Computed values

Mg at the Σ11 (113)[11̄0] symmetric tilt grain boundary in fcc Cu (substituting for Cu, 4.72 solute atoms per nm²) was studied in r2SCAN + Landauer transport (remark: this method missed its lab check on pure metals' clean boundaries; may not be converged), where its specific resistance added to the clean boundary's equals 0.0485 fΩ m², its specific resistance equals 0.114 fΩ m², its mean electron reflection probability equals 11.4 % and its Landauer conductance per area equals 1.005 ×10¹⁵ S/m².
H at the Σ = 9 (114)[11̄0] symmetric tilt grain boundary in bcc Mo (interstitial, 2.37 solute atoms per nm²) was studied in PBEsol + Landauer transport (remark: the same calculation in r2SCAN missed its lab check on pure metals' clean boundaries), where its specific resistance added to the clean boundary's equals -0.016 fΩ m², its specific resistance equals 0.826 fΩ m², its mean electron reflection probability equals 51.1 % and its Landauer conductance per area equals 0.6194 ×10¹⁵ S/m².
the hcp Ru (202̄1)[12̄10] symmetrical tilt grain boundary containing N (interstitial, 4.18 solute atoms per nm²) was studied in PBEsol + Landauer transport (remark: the same calculation in r2SCAN missed its lab check on pure metals' clean boundaries; may not be converged), where its specific resistance added to the clean boundary's equals 0.061 fΩ m², its specific resistance equals 0.533 fΩ m², its mean electron reflection probability equals 44.3 % and its Landauer conductance per area equals 0.8312 ×10¹⁵ S/m².
Ru substituting for Ni at the Σ3 (112)[1-10] symmetric tilt grain boundary in CsCl-type NiAl (4.98 solute atoms per nm²) was studied in r2SCAN + Landauer transport (remark: this method missed its lab check on pure metals' clean boundaries; may not be converged), where its specific resistance added to the clean boundary's equals 0.376 fΩ m², its specific resistance equals 0.666 fΩ m², its mean electron reflection probability equals 41.1 % and its Landauer conductance per area equals 0.6166 ×10¹⁵ S/m².